Computed values

[DFT (r2SCAN)] SrNi2Ga5 [Immm]: plasma energy ħω_p = 4.68 eV, rms band velocity at the Fermi level = 7.54 ×10⁵ m/s, bulk resistivity × electron mean free path = 17.9 ×10⁻¹⁶ Ω m², lowest Drude plasma frequency = 4.01 eV, highest plasma frequency ω_p in any direction = 5.53 eV, electrical resistivity times electron mean free path (ρ·λ) for transport along the best axis = 13.2 ×10⁻¹⁶ Ω m²
[DFT (r2SCAN)] monoclinic Ag2Pd [C2/m]: plasma energy ħω_p = 6.69 eV, rms band velocity at the Fermi level = 9.98 ×10⁵ m/s, bulk resistivity × electron mean free path = 11.1 ×10⁻¹⁶ Ω m², lowest Drude plasma frequency = 6.44 eV, highest plasma frequency ω_p in any direction = 6.97 eV, electrical resistivity times electron mean free path (ρ·λ) for transport along the best axis = 9.52 ×10⁻¹⁶ Ω m²
[DFT (r2SCAN)] orthorhombic AgPd6Ca5 [Immm]: plasma energy ħω_p = 4.49 eV, rms band velocity at the Fermi level = 6.26 ×10⁵ m/s, bulk resistivity × electron mean free path = 16.3 ×10⁻¹⁶ Ω m², lowest Drude plasma frequency = 4.27 eV, highest plasma frequency ω_p in any direction = 4.61 eV, electrical resistivity times electron mean free path (ρ·λ) for transport along the best axis = 14.7 ×10⁻¹⁶ Ω m²
[DFT (r2SCAN)] hexagonal Ti4GeC2As [P-6m2]: plasma energy ħω_p = 3.35 eV, rms band velocity at the Fermi level = 4.13 ×10⁵ m/s, bulk resistivity × electron mean free path = 19.1 ×10⁻¹⁶ Ω m², lowest Drude plasma frequency = 2.58 eV, highest plasma frequency ω_p in any direction = 3.68 eV, electrical resistivity times electron mean free path (ρ·λ) for transport along the best axis = 15.2 ×10⁻¹⁶ Ω m²
[DFT (r2SCAN)] monoclinic In5Mn2Nb4 [P2/m]: plasma energy ħω_p = 2.19 eV, rms band velocity at the Fermi level = 2.94 ×10⁵ m/s, bulk resistivity × electron mean free path = 31.7 ×10⁻¹⁶ Ω m², lowest Drude plasma frequency = 1.16 eV, highest plasma frequency ω_p in any direction = 2.93 eV, electrical resistivity times electron mean free path (ρ·λ) for transport along the best axis = 18.6 ×10⁻¹⁶ Ω m²
[DFT (r2SCAN)] hexagonal SnCuGd [P6_3mc]: plasma energy ħω_p = 1.67 eV, rms band velocity at the Fermi level = 4.78 ×10⁵ m/s, bulk resistivity × electron mean free path = 97.4 ×10⁻¹⁶ Ω m², lowest Drude plasma frequency = 1.22 eV, highest plasma frequency ω_p in any direction = 1.85 eV, electrical resistivity times electron mean free path (ρ·λ) for transport along the best axis = 83.9 ×10⁻¹⁶ Ω m²
[DFT (r2SCAN)] hexagonal Fe7P4 [P-6m2]: plasma energy ħω_p = 0.98 eV, rms band velocity at the Fermi level = 1.16 ×10⁵ m/s, bulk resistivity × electron mean free path = 64.7 ×10⁻¹⁶ Ω m², lowest Drude plasma frequency = 0.89 eV, highest plasma frequency ω_p in any direction = 1.02 eV, electrical resistivity times electron mean free path (ρ·λ) for transport along the best axis = 59.3 ×10⁻¹⁶ Ω m²
[DFT (r2SCAN)] LiSrPdP2 [I-4m2]: plasma energy ħω_p = 4.17 eV, rms band velocity at the Fermi level = 7.15 ×10⁵ m/s, bulk resistivity × electron mean free path = 20.2 ×10⁻¹⁶ Ω m², lowest Drude plasma frequency = 4.09 eV, highest plasma frequency ω_p in any direction = 4.33 eV, electrical resistivity times electron mean free path (ρ·λ) for transport along the best axis = 18.6 ×10⁻¹⁶ Ω m²
[DFT (r2SCAN)] YCu9Si2 [I41/amd]: plasma energy ħω_p = 3.89 eV, rms band velocity at the Fermi level = 3.73 ×10⁵ m/s, bulk resistivity × electron mean free path = 13.7 ×10⁻¹⁶ Ω m², lowest Drude plasma frequency = 3.80 eV, highest plasma frequency ω_p in any direction = 3.93 eV, electrical resistivity times electron mean free path (ρ·λ) for transport along the best axis = 13.7 ×10⁻¹⁶ Ω m²
[DFT (r2SCAN)] tetragonal RuCo3Sr2Ge4 [P-4m2]: plasma energy ħω_p = 2.56 eV, rms band velocity at the Fermi level = 3.56 ×10⁵ m/s, bulk resistivity × electron mean free path = 28.8 ×10⁻¹⁶ Ω m², lowest Drude plasma frequency = 2.45 eV, highest plasma frequency ω_p in any direction = 2.78 eV, electrical resistivity times electron mean free path (ρ·λ) for transport along the best axis = 27.2 ×10⁻¹⁶ Ω m²
[DFT (r2SCAN)] tetragonal Rh2NpLi [P4/mmm]: plasma energy ħω_p = 3.66 eV, rms band velocity at the Fermi level = 3.64 ×10⁵ m/s, bulk resistivity × electron mean free path = 15.9 ×10⁻¹⁶ Ω m², lowest Drude plasma frequency = 3.15 eV, highest plasma frequency ω_p in any direction = 3.89 eV, electrical resistivity times electron mean free path (ρ·λ) for transport along the best axis = 13.8 ×10⁻¹⁶ Ω m²
[DFT (r2SCAN)] tetragonal NiScAs2 [P4/nmm]: plasma energy ħω_p = 4.12 eV, rms band velocity at the Fermi level = 3.59 ×10⁵ m/s, bulk resistivity × electron mean free path = 12.4 ×10⁻¹⁶ Ω m², lowest Drude plasma frequency = 3.10 eV, highest plasma frequency ω_p in any direction = 4.55 eV, electrical resistivity times electron mean free path (ρ·λ) for transport along the best axis = 10.3 ×10⁻¹⁶ Ω m²
[DFT (r2SCAN)] cubic InAgPtZr [F-43m]: plasma energy ħω_p = 3.15 eV, rms band velocity at the Fermi level = 4.63 ×10⁵ m/s, bulk resistivity × electron mean free path = 23.6 ×10⁻¹⁶ Ω m²
[r2SCAN+rVV10] monoclinic ReKOBr4 [C2/m]: plasma energy ħω_p = 1.98 eV, rms band velocity at the Fermi level = 7.42 ×10⁵ m/s, bulk resistivity × electron mean free path = 92.5 ×10⁻¹⁶ Ω m², lowest Drude plasma frequency = 0.06 eV, highest plasma frequency ω_p in any direction = 3.43 eV, electrical resistivity times electron mean free path (ρ·λ) for transport along the best axis = 30.9 ×10⁻¹⁶ Ω m²
[DFT (r2SCAN)] tetragonal Ga3VTi4 [I4/mcm]: plasma energy ħω_p = 1.91 eV, rms band velocity at the Fermi level = 2.29 ×10⁵ m/s, bulk resistivity × electron mean free path = 32.7 ×10⁻¹⁶ Ω m², lowest Drude plasma frequency = 1.44 eV, highest plasma frequency ω_p in any direction = 2.61 eV, electrical resistivity times electron mean free path (ρ·λ) for transport along the best axis = 18.3 ×10⁻¹⁶ Ω m²
[r2SCAN+rVV10] Ba4AgTe3 [Pmmm]: plasma energy ħω_p = 1.71 eV, rms band velocity at the Fermi level = 2.56 ×10⁵ m/s, bulk resistivity × electron mean free path = 45.9 ×10⁻¹⁶ Ω m², lowest Drude plasma frequency = 1.43 eV, highest plasma frequency ω_p in any direction = 2.17 eV, electrical resistivity times electron mean free path (ρ·λ) for transport along the best axis = 29.1 ×10⁻¹⁶ Ω m²
[DFT (r2SCAN)] tetragonal NiZr4Ge [I422]: plasma energy ħω_p = 2.98 eV, rms band velocity at the Fermi level = 2.62 ×10⁵ m/s, bulk resistivity × electron mean free path = 15.7 ×10⁻¹⁶ Ω m², lowest Drude plasma frequency = 2.78 eV, highest plasma frequency ω_p in any direction = 3.34 eV, electrical resistivity times electron mean free path (ρ·λ) for transport along the best axis = 14.0 ×10⁻¹⁶ Ω m²
[DFT (r2SCAN)] tetragonal BiGa3 [P4mm]: plasma energy ħω_p = 7.25 eV, rms band velocity at the Fermi level = 10.8 ×10⁵ m/s, bulk resistivity × electron mean free path = 10.6 ×10⁻¹⁶ Ω m², lowest Drude plasma frequency = 6.37 eV, highest plasma frequency ω_p in any direction = 7.66 eV, electrical resistivity times electron mean free path (ρ·λ) for transport along the best axis = 9.43 ×10⁻¹⁶ Ω m²
[DFT (r2SCAN)] tetragonal NiCr4V5 [P4/mmm]: plasma energy ħω_p = 4.24 eV, rms band velocity at the Fermi level = 3.24 ×10⁵ m/s, bulk resistivity × electron mean free path = 9.86 ×10⁻¹⁶ Ω m², lowest Drude plasma frequency = 3.45 eV, highest plasma frequency ω_p in any direction = 4.59 eV, electrical resistivity times electron mean free path (ρ·λ) for transport along the best axis = 8.29 ×10⁻¹⁶ Ω m²
[DFT (r2SCAN)] rhombohedral ZnCu16Y2 [R3m]: plasma energy ħω_p = 4.67 eV, rms band velocity at the Fermi level = 4.88 ×10⁵ m/s, bulk resistivity × electron mean free path = 11.7 ×10⁻¹⁶ Ω m², lowest Drude plasma frequency = 4.50 eV, highest plasma frequency ω_p in any direction = 5.00 eV, electrical resistivity times electron mean free path (ρ·λ) for transport along the best axis = 10.6 ×10⁻¹⁶ Ω m²
[DFT (r2SCAN)] Sr3Rh2Zn [R-3c]: plasma energy ħω_p = 2.52 eV, rms band velocity at the Fermi level = 4.52 ×10⁵ m/s, bulk resistivity × electron mean free path = 39.8 ×10⁻¹⁶ Ω m², lowest Drude plasma frequency = 1.88 eV, highest plasma frequency ω_p in any direction = 3.45 eV, electrical resistivity times electron mean free path (ρ·λ) for transport along the best axis = 22.1 ×10⁻¹⁶ Ω m²
[DFT (r2SCAN)] hexagonal PbAgLu [P-62m]: plasma energy ħω_p = 1.67 eV, rms band velocity at the Fermi level = 4.63 ×10⁵ m/s, bulk resistivity × electron mean free path = 85.3 ×10⁻¹⁶ Ω m², lowest Drude plasma frequency = 1.40 eV, highest plasma frequency ω_p in any direction = 2.11 eV, electrical resistivity times electron mean free path (ρ·λ) for transport along the best axis = 54.5 ×10⁻¹⁶ Ω m²
[DFT (r2SCAN)] rhombohedral CuNi2Ge4 [R-3m]: plasma energy ħω_p = 6.01 eV, rms band velocity at the Fermi level = 7.59 ×10⁵ m/s, bulk resistivity × electron mean free path = 11.1 ×10⁻¹⁶ Ω m², lowest Drude plasma frequency = 4.37 eV, highest plasma frequency ω_p in any direction = 6.69 eV, electrical resistivity times electron mean free path (ρ·λ) for transport along the best axis = 8.97 ×10⁻¹⁶ Ω m²
[DFT (r2SCAN)] rhombohedral Cu3IrZr4 [R-3m]: plasma energy ħω_p = 3.22 eV, rms band velocity at the Fermi level = 2.86 ×10⁵ m/s, bulk resistivity × electron mean free path = 15.6 ×10⁻¹⁶ Ω m², lowest Drude plasma frequency = 2.99 eV, highest plasma frequency ω_p in any direction = 3.33 eV, electrical resistivity times electron mean free path (ρ·λ) for transport along the best axis = 15.3 ×10⁻¹⁶ Ω m²